We ran r2SCAN+rVV10 shifted to the HSE06 gap on trigonal KLaCdBr<sub>6</sub> (No. 163) and found that its ordinary index n<sub>o</sub> at 589 nm (E ⊥ c) is 1.86 and its refractive index for 589 nm light polarised parallel to the c-axis is 1.83.
When monoclinic Na<sub>6</sub>Sn<sub>2</sub>Se<sub>7</sub> (No. 15) is calculated with r2SCAN+rVV10 shifted to the HSE06 gap, the index of refraction at 589 nm for light polarized 47° from the c-axis is 2.34, the refractive index n<sub>b</sub> at 589 nm is 2.44 and the refractive index n at 32° from [100] (λ = 589 nm) is 2.50.
We ran r2SCAN+rVV10 shifted to the HSE06 gap on rhombohedral CsTmS<sub>2</sub> (No. 166) and found that its ordinary index n<sub>o</sub> at 589 nm (E ⊥ c) is 2.28 and its refractive index for 589 nm light polarised parallel to the c-axis is 2.23.
We ran r2SCAN shifted to the HSE06 gap on tetragonal LiCuBr<sub>2</sub> (No. 122) and found that its ordinary index n<sub>o</sub> at 589 nm (E ⊥ c) is 1.87 and its refractive index for 589 nm light polarised parallel to the c-axis is 1.89.
We ran r2SCAN shifted to the HSE06 gap on KHoW2O8 (C2/c) and found that its index of refraction at 589 nm for light polarized 65° from the c-axis is 2.07, its refractive index n at 24° from [100] (λ = 589 nm) is 2.12 and its refractive index n<sub>b</sub> at 589 nm is 2.12.
When alpha-(UO<sub>2</sub>)<sub>2</sub>(C<sub>2</sub>O<sub>4</sub>)(OH)<sub>2</sub>·2H<sub>2</sub>O is calculated with r2SCAN+rVV10 shifted to the HSE06 gap, the refractive index at 589 nm for light polarized at 24° to b is 1.66, the refractive index n at 31° from [100] (λ = 589 nm) is 1.80 and the index of refraction at 589 nm for light polarized 36° from the c-axis is 1.82.
When monoclinic Ba<sub>3</sub>Ti<sub>2</sub>VO<sub>9</sub> (No. 12) is calculated with r2SCAN+U shifted to the HSE06 gap, the index of refraction at 589 nm for light polarized 43° from the c-axis is 2.36, the refractive index at 589 nm for light polarized at 10° to b is 2.36 and the refractive index n at 43° from [100] (λ = 589 nm) is 2.41.
When SrBiPaO2 (I4mm) is calculated with r2SCAN shifted to the HSE06 gap, the ordinary index n<sub>o</sub> at 589 nm (E ⊥ c) is 3.62 and the refractive index for 589 nm light polarised parallel to the c-axis is 4.76.